Calculated properties

1. interstitial Cu in amorphous TaN, relaxation started from the biggest holes in the network, averaged over sites: r2SCAN (remark: not checked against measurements; a learned potential made the glass) solution energy relative to bulk Cu 1.09 eV
2. cubic zirconium nitride (ZrN) [Fm-3m], Zn_Zr, rich limits from the elemental reference phases or the onset of spontaneous vacancy formation, neglecting secondary compound phases: r2SCAN (remark: not checked against measurements) solution energy of Zn under Zr-rich conditions, relative to bulk Zn 3.29 eV, solution energy of Zn under N-rich conditions, relative to bulk Zn 1.08 eV
3. a-Si:H with C_H = 10 at.% (simulation cell: H12Si108), one CH4 molecule, site of lowest insertion energy in one supercell, nearest atom of the unperturbed glass 2.09 Å from its center, tightest contact H–H 2.06 Å: r2SCAN on r2SCAN+rVV10 geometries (remark: not checked against measurements; a learned potential made the glass) binding energy of the dissolved species in the host (free gas as zero, negative if bound) 0.51 eV
4. interstitial Ga in amorphous InGaZnO4, q = +3 e, Fermi level in mid-gap, arithmetic mean over the global-minimum sites of the cells: HSE06 on r2SCAN geometries (remark: not checked against measurements; a learned potential made the glass) solution energy referenced to the isolated Ga atom -7.42 eV
5. HfN [Fm-3m], interstitial W: r2SCAN (remark: not checked against measurements) solution energy of W relative to bulk W 11.55 eV
6. hydrogenated amorphous carbon with 36 atomic percent hydrogen (simulated as C96H54), one Kr atom, most favorable site in one cell, center to nearest glass atom 2.34 Å before insertion, shortest contact after insertion 2.44 Å for Kr–H: rev-vdW-DF2 on r2SCAN+rVV10 geometries (remark: not checked against measurements; the glass is a bond-switching model) binding energy of the dissolved species in the host (free gas as zero, negative if bound) 0.63 eV
7. NiAl [Pm-3m], Mn on Al's site: optB86b-vdW on r2SCAN geometries (remark: not checked against measurements) defect formation energy of dissolved Mn, chemical potentials fixed by bulk Mn and bulk Al 1.19 eV
8. interstitial Nb in amorphous Ta4N5, relaxation started from the biggest holes in the network, averaged over sites: r2SCAN (remark: not checked against measurements; a learned potential made the glass) solution energy relative to bulk Nb -0.29 eV
9. hexagonal zirconium (Zr) [P63/mmc], bound vacancy–nitrogen pair, vacancy creation plus N insertion from a N2 gas reservoir, N–Zr coordination number 5: r2SCAN+rVV10 on rescaled r2SCAN geometries (remark: not checked against measurements; a site further from the vacancy may bind it more) E_sol (no ZPE) -1.35 eV, dissolution energy with r2SCAN zero-point correction -1.34 eV
10. hexagonal niobium diboride (NbB2) [P6/mmm], Ru_i: optB86b-vdW on r2SCAN geometries (remark: not checked against measurements; it pushes an atom of B off its site) solution energy of Ru relative to bulk Ru 6.61 eV
11. low-density SiO2 glass, one CO molecule, most favorable site in one cell, center to nearest glass atom 3.28 Å before insertion, shortest contact after insertion 3.23 Å for C–O: r2SCAN on r2SCAN+rVV10 geometries (remark: not checked against measurements; the glass is a bond-switching model) binding energy of the dissolved species in the host (free gas as zero, negative if bound) -0.12 eV
12. interstitial Au in amorphous TiSi, relaxation started from the biggest holes in the network, averaged over sites: RPBE on r2SCAN geometries (remark: not checked against measurements; a learned potential made the glass) solution energy relative to bulk Au 0.49 eV
13. cubic purple plague (AuAl2) [Fm-3m], O_i, O absorbed from O2 gas into its preferred site, coordinated to 2 Al: PBEsol on rescaled r2SCAN geometries (remark: not checked against measurements) E_sol (no ZPE) -1.65 eV, dissolution energy with r2SCAN zero-point correction -1.62 eV
14. interstitial Cu in amorphous Ge2As3Se5, q = 0, average of the lowest-energy sites of the cells: r2SCAN (remark: not checked against measurements; a learned potential made the glass; the guest binds to a flaw of the glass in some cells; charge or spin leaves the guest in some cells) solution energy relative to bulk Cu 0.24 eV, solution energy referenced to the isolated Cu atom -3.66 eV
15. cubic trinickel aluminide (Ni3Al) [Pm-3m], O_i, most favorable position, O surrounded by 4 Ni and 2 Al atoms, with respect to O in gaseous O2: RPBE on rescaled r2SCAN geometries (remark: not checked against measurements; run without spin, though r2SCAN would give the crystal moments) E_sol (no ZPE) 0.02 eV, dissolution energy with r2SCAN zero-point correction 0.06 eV
16. organosilicate glass (SiCOH) with one methyl group to each Si (modelled as Si22C22O33H66), one HCl molecule, at one cell's lowest site, centred 1.41 Å from the nearest atom of the undisturbed glass, closest contact H to O 1.78 Å: r2SCAN on r2SCAN+rVV10 geometries (remark: not checked against measurements; the glass is a bond-switching model) binding energy of the dissolved species in the host (free gas as zero, negative if bound) -0.22 eV
17. hexagonal titanium diboride (TiB2) [P6/mmm], Si_Ti, rich limits from the elemental reference phases or the onset of spontaneous vacancy formation, neglecting secondary compound phases: r2SCAN (remark: not checked against measurements; may not be converged with the cell's size) solution energy of Si under Ti-rich conditions, relative to bulk Si 6.37 eV, solution energy of Si under B-rich conditions, relative to bulk Si 3.00 eV
18. HfO2 (amorphous), one Ne atom, most favorable site in one cell, center to nearest glass atom 2.33 Å before insertion, shortest contact after insertion 2.44 Å for Ne–O: r2SCAN on r2SCAN+rVV10 geometries (remark: not checked against measurements; a learned potential made the glass; bonds of the glass change; a structure isn't fully relaxed) binding energy of the dissolved species in the host (free gas as zero, negative if bound) 0.52 eV
19. cubic scandium trialuminide (Al3Sc) [Pm-3m], Mg_Sc: optB86b-vdW on r2SCAN geometries (remark: not checked against measurements) defect formation energy of dissolved Mg, chemical potentials fixed by bulk Mg and bulk Sc 2.23 eV
20. tetragonal copper dialuminide (CuAl2) [I4/mcm], iodine trapped by the copper vacancy, I coordinated by 3 Cu and 10 Al, one Al displaced from its site onto the Cu sublattice, vacancy formation energy included, I referenced to I2 gas and removed Cu to elemental Cu: PBEsol on rescaled r2SCAN geometries (remark: not checked against measurements) E_sol (no ZPE) 2.82 eV, dissolution energy with r2SCAN zero-point correction 2.84 eV
21. added Rh atom in hydrogenated amorphous silicon carbide with 42% H (SiC:H), q = 0, average of the lowest-energy sites of the cells: PBEsol on r2SCAN geometries (remark: not checked against measurements; the glass is a bond-switching model; charge or spin leaves the guest in some cells) solution energy relative to bulk Rh 0.82 eV, solution energy referenced to the isolated Rh atom -5.86 eV
22. Ta [Im-3m], interstitial Mn: optB86b-vdW on r2SCAN geometries (remark: not checked against measurements) solution energy of Mn relative to bulk Mn 3.00 eV
23. trigonal ditantalum nitride (Ta2N) [P-31m], chlorine trapped by the nitrogen vacancy, the lowest of the inequivalent N sites, Cl next to 6 Ta, including the vacancy's formation, Cl taken from HCl with release of H2, removed N referred to the pure element: PBEsol on rescaled r2SCAN geometries (remark: not checked against measurements) E_sol (no ZPE) 6.91 eV, dissolution energy with r2SCAN zero-point correction 6.93 eV
24. extra Tl atom in organosilicate glass (SiCOH) whose bridges are one-quarter CH2, q = +3 e, Fermi level in mid-gap, arithmetic mean over the global-minimum sites of the cells: r2SCAN (remark: not checked against measurements; the glass is a bond-switching model) solution energy relative to bulk Tl 6.50 eV, solution energy referenced to the isolated Tl atom 4.41 eV